First-principles data

Y migration by the vacancy mechanism in Ni2Si (space group Pnma) (on Ni's site, paired with a vacancy of Ni, axes b < a < c, rich limits set by the pure elements or spontaneous vacancies, ignoring other compounds) was studied in RPBE on r2SCAN geometries (remark: the same calculation in r2SCAN missed its lab check; an upper bound; diffusion in real samples may be far faster), where its Q with thermal equilibrium vacancies (Ni-rich limit) equals 2.09 eV and its Q with thermal equilibrium vacancies (Si-rich limit) equals 1.32 eV.

Cr diffusing by the vacancy mechanism in vanadium nitride (space group P-6m2) (substitutional on the V site, paired with a V vacancy, chemical potentials limited by the elemental phases or spontaneous vacancy formation, competing compounds neglected) was studied in optB86b-vdW on r2SCAN geometries (remark: the same calculation in r2SCAN missed its lab check; diffusion in real samples may be far faster), where its Q with thermal equilibrium vacancies (V-rich limit) equals 7.43 eV and its Q with thermal equilibrium vacancies (N-rich limit) equals 4.70 eV.